Calculated properties

DFT-r2SCAN run on moganite (SiO2), -0.8% (010) biaxial strain finished: distance from oxygen to the furthest atom in its first coordination sphere = 1.622 Å, strain perpendicular to the (010) plane = 0.019 %
DFT-PBEsol run on Mg4SSe3 [#38] finished: electron band mass = 0.20 mₑ
DFT-PBEsol run on Co4Pd4PtRu4 [I4/m] finished: ΔH_f = 0.15 eV per atom
DFT-r2SCAN run on Hf2TiVO8 [Immm] finished: ρ = 7.164 g/cm³, ⟨d_NN⟩ = 1.963 Å
DFT (LDA) run on Hf4Zr2CoBi2 [Amm2] finished: near-Fermi-level density of states (DOS, window half-width ≈ 0.2 eV) = 0.707 states/eV per atom
BLYP run on Cs2SiF6 [#225], -2% (111) biaxial strain finished: computed lowest direct band-gap energy E_dir = 7.122 eV
DFT-PBEsol run on La5CoSn [#123], -2.4% (001) biaxial strain finished: near-Fermi-level density of states (DOS, window half-width ≈ 0.2 eV) = 1.183 states/eV per atom, E_strain = 8.508 meV per atom, mean in-plane stress (negative in compression) = -1.976 GPa
HSEsol run on Ca7Bi3O2 [I4/mmm], +1.6% biaxial strain in the (001) plane finished: near-Fermi-level density of states (DOS, window half-width ≈ 0.4 eV) = 0.333 states/eV per atom, E_strain = 2.841 meV per atom, mean in-plane stress (negative in compression) = 1.077 GPa